Simulation summary

According to vdW-DF-cx, an As(Te) center (site 1 of 4) in ordered Hf0.5Ti0.5SeTe (P3m1) (1 in 12) (remark: doubtful: it includes the strain energy of another functional's geometry) has a substitution energy of 0.62 eV. According to r2SCAN+SOC, B substituting for Ge (site 1 of 7) in Sn5Ge7 (P3m1) (1 in 21) (remark: doubtful: it includes the strain energy of another functional's geometry) has a substitution energy of 1.71 eV. At the vdW-DF2 level, a Ga(In) center in Pt8In2P (platinum indium phosphide) (Cmmm) (1 in 6) (remark: doubtful: it includes the strain energy of another functional's geometry) shows a substitution energy of 0.02 eV. At the optPBE-vdW level, Mo substituting for Ta in Hf2Ta2CN3 (P-3m1) (1 in 8) shows a substitution energy of 1.31 eV.